Calculated properties

| crystal | space group | method | result |
|---|---|---|---|
| Rb2UTaS6 | R-3m | r2SCAN+rVV10 | distance to the next valence band of its spin 0.11 eV |
| Ca₂LaRuO₆ | P1̄ | r2SCAN | distance to the next valence band of its spin 0.12 eV |
| TiFeIrGa | F4̄3m | r2SCAN | distance to the next valence band of its spin 0.00 eV |
| LiCeSnBr₆ | P3̄1c | r2SCAN+U | distance to the next valence band of its spin 0.00 eV; distance to the valence top of the other spin 0.27 eV |